Calculated properties

rev-vdW-DF2//r²SCAN+rVV10 run on amorphous Si2N2O surface model with NH2, OH and NH groups at respective areal densities of 1.7, 3.4 and 3.4 nm⁻², GeH4 adsorbed, 1.18 nm² cell (remark: not checked against measurements; one patch of a glass that a learned potential made; the slab has a lower form) finished: molecular adsorption energy (negative if bound) = -0.24 eV
DFT-r2SCAN run on HZO in Pc, interstitial Na diffusion, an ordered alloy, path: the lowest for long-range travel along one line, charge +1 (remark: a rival form or path lies close; not checked against measurements) finished: migration volume (positive if pressure raises the barrier) = 4.4 Å³, slope of the migration barrier with tensile biaxial strain in the (001) plane = -152 meV/%, slope of the migration barrier with tensile strain under uniaxial stress along [100] = -109 meV/%
CCSD(T)//ωB97X-D3(BJ) run on gas-phase dissociative ionization e⁻ + GeH3Et → GeH3⁺ + C2H5 + 2 e⁻ (remark: not checked against measurements) finished: thermochemical threshold energy at 0 K = 11.16 eV
LDA + Landauer transport run on L12 Al3Sc(111) / about 10 Å of melt-quenched TiN / L12 Al3Sc(111) junction, the lowest in energy of 3 small samples, listed from the bottom up, close-packed rows parallel, the two leads twinned (remark: the same calculation in r2SCAN missed its lab check on sharp joins of pure metals; a learned potential made the glass; the film has reacted with the leads; its magnetic state is unsure) finished: specific resistance of one spin channel alone (spin up) = 10.3 fΩ m², specific resistance of one spin channel alone (spin down) = 10.3 fΩ m²
r²SCAN-D4//ωB97X-D3(BJ) run on the gas-phase dissociative ionization e⁻ + La(OH) → La + OH⁺ + 2 e⁻ (remark: not checked against measurements; an atom's spin-orbit lowering may be too small) finished: thermochemical threshold energy at 0 K = 18.19 eV
RPBE//r²SCAN+rVV10 run on otherwise H-covered 4H-SiC(0001) with bilayer steps, reaction SiH2(g) → SiH2* (addition to dangling bonds; the Si atom bridges the two sites) at two neighbouring atoms of a step's edge (bare C and bare C), 2.62 nm² cell (remark: r2SCAN+rVV10 missed its lab check on barriers; a lower path may exist; a spin crossing wasn't calculated; a structure isn't fully relaxed) finished: transition-state energy (relative to the separated reactants) = -3.07 eV
r²SCAN+rVV10//rev-vdW-DF2 run on decomposition of surface-bound CH3CNHCH3 to surface-bound CH3CNHCH2 and hydrogen adatom on Ir(111) (remark: not checked against measurements) finished: reaction energy (each species adsorbed separately) = -0.19 eV
HSE06-D3(BJ)//r²SCAN+rVV10 run on otherwise clean Ge0.875Sn0.125(001)-(2×1) strained to the Ge lattice constant (−1.9%), reaction H* + H* → H2(g) (recombinative desorption) at the two atoms of one dimer (Ge-H and Ge-H), 2.56 nm² cell (remark: r2SCAN+rVV10 missed its lab check on barriers; a higher saddle may lie on the way; one random arrangement of the alloy; other bonds change too; the surface rearranged as it relaxed) finished: activation barrier = 1.95 eV, reverse barrier (from the adsorbed products) = 0.88 eV
RPBE//rev-vdW-DF2 run on reaction Ni(iPr-amd)2(g) + 2 SiH2I2(g) → NiSi2(s) + 2 CH3CH(CH3)NCCH2(g) + 2 CH3CN(g) + C2H2(g) + 4 H2(g) + 4 HI(g), iPr-amd: N,N'-diisopropylacetamidinate (remark: this method missed its lab check, putting depositions too far uphill) finished: electronic reaction energy = 8.03 eV, reaction free energy with each gas at 1 bar (200 °C) = -0.46 eV, reaction free energy with each gas at 1 bar (300 °C) = -1.92 eV, reaction free energy with each gas at 1 bar (400 °C) = -3.39 eV
DFT-r2SCAN run on amorphous-phase InGaZnO4, 11 O atoms (those within 4 Å of the defect) at interstitial H (charge -1; as H on metal; nearest metals Zn at 1.8 Å, In at 1.8 Å, In at 2.6 Å, In at 3.2 Å and Ga at 3.3 Å) (remark: not checked against measurements; a learned potential made the glass; usually not the lowest form at this charge; includes a lasting rearrangement of the glass; without the cell's charged background, about 0.2 eV higher per unit of positive charge) finished: mean initial-state O 1s binding-energy shift (relative to the same atoms without the defect) = -0.10 eV
harmonic transition-state theory on optB88-vdW//rev-vdW-DF2 run on elementary step Al(CH2CHCH2)(CH3)* → Al(CH2CHCH2)* + CH3* on IrAl(110) with mixed Al/Ir termination (remark: the same calculation in rev-vdW-DF2 missed its lab check on barriers; the saddle has no imaginary mode on a rigid slab) finished: log10 of the forward rate constant in s⁻¹ (200 °C) = 2.5, log10 of the forward rate constant in s⁻¹ (300 °C) = 4.2, log10 of the forward rate constant in s⁻¹ (400 °C) = 5.5, log10 of the backward rate constant in s⁻¹ (300 °C, per site at unit coverages) = 8.4
DFT-HSE06 run on beta-gallium oxide in C2/m, Ge–H complex (Ge_{Ga}–H_{i}), in its lowest form at each charge (remark: not checked against measurements) finished: relaxation volume (charge 0) = 3.6 Å³, slope of the formation energy with tensile biaxial strain in the (001) plane (charge 0) = -10 meV/%, slope of the formation energy with tensile strain under uniaxial stress along [100] (charge 0) = -39 meV/%
r²SCAN+rVV10 run on MeOH adsorbed on fluorinated rutile SnO2(110), with 4.7 terminal F and 4.7 bridging F per nm², coverage 0.78 per nm², intact finished: shortest bond from adsorbate O to surface Sn = 2.25 Å, shortest hydrogen bond (O-H···F, from the adsorbate's H to the acceptor) = 1.75 Å, largest change in C-O bond length on adsorption = 0.029 Å, largest change in O-H bond length on adsorption = 0.022 Å, largest change in C-H bond length on adsorption = -0.007 Å
r²SCAN-D4/SMD//B3LYP-D4 with no outer waters run on aqueous conversion of [Sr(C3H2O4)(H2O)6] (square antiprismatic, singlet, ligand bound by 2 carboxyl O) to [Sr(C3H2O4)(H2O)6] (capped trigonal prismatic, singlet, ligand bound by 1 carboxyl O), ligand, in any protonation state: malonate (remark: not checked against measurements) finished: standard Gibbs energy change at 25 °C = 4.2 kJ/mol
B2GP-PLYP-D3(BJ)//ωB97X-D3(BJ) run on gaseous NbMe5, name: pentamethylniobium (remark: not checked against measurements) finished: vertical ionization energy = 8.93 eV, adiabatic ionization energy = 7.81 eV, vertical electron affinity = 0.48 eV, adiabatic electron affinity = 0.81 eV, anion vertical detachment energy = 1.05 eV
RPBE on r²SCAN geometries run on nickel monoaluminide in Pm-3m, Na diffusion by exchange with a vacancy, on Al's site, paired with a vacancy of Al (remark: not checked against measurements) finished: solute-vacancy binding energy (positive if they attract) = 0.25 eV